Computed values

| formula | symmetry | case | functional | result |
|---|---|---|---|---|
| trigonal SrMgAu2Al2 intermetallic | P-3m1, #164 | - | optPBE-vdW | DOS within ~0.2 eV of EF 0.362 states/eV per atom |
| tetragonal PdAgZn intermetallic | I4mm, #107 | - | r²SCAN | DOS within ~0.2 eV of EF 0.269 states/eV per atom |
| trigonal Hf2SnSe4Te2 | P3m1, #156 | on the lattice of Hf2TiSe4Te2 | LDA | DOS within ~0.2 eV of EF 0.233 states/eV per atom |
| TaSi | Pnma | +1% uniaxial strain along [001], other dimensions held | r²SCAN | DOS within ~0.2 eV of EF 0.468 states/eV per atom; energy difference ΔE with respect to the unstrained lattice 2.052 meV atom⁻¹; uniaxial stress (tension positive) 4.243 GPa |
| rhombohedral Mo2AuC (molybdenum gold carbide) | R3m, #160 | - | optPBE-vdW | DOS within ~0.2 eV of EF 0.800 states/eV per atom; average band velocity magnitude at EF 3.083 10⁵ m/s |
| hexagonal Ti6GaSi (titanium gallium silicide) | P-6m2, #187 | - | OFR2 | DOS within ~0.2 eV of EF 0.682 states/eV per atom |
| monoclinic Ta2W2Ti intermetallic | C2/m, #12 | - | GGA-PBEsol | DOS within ~0.2 eV of EF 1.036 states/eV per atom; Voigt–Reuss–Hill shear modulus 78.78 GPa; E_VRH 211.7 GPa; isotropic Poisson ratio (VRH) 0.344; longitudinal wave velocity of the polycrystalline aggregate 4.590 km/s; transverse elastic wave velocity in the polycrystal 2.241 km/s |
| tetragonal Ca2AlO4 (calcium aluminum oxide) | I4/mmm, #139 | - | r²SCAN+D3(BJ) | DOS within ~0.2 eV of EF 0.904 states/eV per atom |
| Ca2Pd3Si | R-3m | - | optB88-vdW | DOS within ~0.2 eV of EF 0.334 states/eV per atom |
| rhombohedral FrPtF6 (francium platinum fluoride) | R-3m, #166 | -1% biaxial strain in the (0001) plane | r²SCAN-L | DOS within ~0.2 eV of EF 1.509 states/eV per atom; energy difference ΔE with respect to the unstrained lattice 0.656 meV atom⁻¹; direction-averaged in-plane stress σip (positive for tension) -0.245 GPa |
| PdCu2 | C2/m | at 8 GPa | HSE | DOS within ~0.2 eV of EF 0.206 states/eV per atom |
| rhombohedral LaZrAs2 (lanthanum zirconium arsenide) | R-3m, #166 | - | rev-vdW-DF2 | DOS within ~0.2 eV of EF 0.448 states/eV per atom; average band velocity magnitude at EF 5.574 10⁵ m/s |